Computed values

compound  space group  system  method  remark  calculated energy band gap [eV]
Cs2TeCl4I2  I4/mmm  -  hybrid DFT (HSE06)  -  2.48
LaAuN(100) slab  P4/nmm  film thickness 7.3 Å  DFT (PBEsol)  -  0.00
Ni4In2SnBi5  P-42m  -  hybrid DFT (HSE06)  -  0.00
MoCoNi2(001) slab  Cmcm  film thickness 6.2 Å  hybrid DFT (HSE06)  -  0.00
Ta2NbW9  Immm  -  SOGGA11  -  0.00
LaCu2P2  P-3m1  -  DFT-LDA  -  0.00
Ca4Ag3AuPb8  I-42m  -  DFT-LDA  -  0.00
BaSrFe4Se8  P4/m  -  hybrid DFT (HSE06)  not the ground state  0.00